| compound | system | theory | remark | result |
|---|---|---|---|---|
| free-standing θ-Al2O3(-201) slab (C2/m) with 6 cation layers | planes indexed in a 11.8 × 2.9 × 5.6 Å lattice, (2×1) surface mesh, loading of 2 H2O/41 Å² on each face | r²SCAN+rVV10 | not checked against measurements | ⟨dM–O⟩ for surface μ_3-O 1.81 Å; average Bader charge of 3-fold coordinated surface O -1.67 e; mean d(M–OH) for surface OH bonded to 1 cation 1.71 Å; average Bader charge on surface OH species coordinated to 1 metal atom -0.83 e; mean cation–OH bond distance for 3-fold coordinated OH at the surface 1.98 Å; average Bader charge on surface OH groups coordinated to 3 metal atoms -0.85 e |
| a free-standing (0001) film of 6 cation layers cut from wurtzite (P63mc) ZnO | 2×2 cell, with 1 × (O²⁻ added on the positive face and O²⁻ taken off on the negative face) per 36 Å² cell | r²SCAN+rVV10 | not checked against measurements | ⟨M–O⟩ bond length of 3-coordinated O at the positive polar (P⁺) termination 1.98 Å; average Bader charge of 3-fold coordinated O on the positive polar surface -1.18 e; ⟨M–O⟩ bond length of 4-coordinated O at the positive polar (P⁺) termination 1.99 Å; average Bader charge of 4-fold coordinated O on the positive polar surface -1.26 e |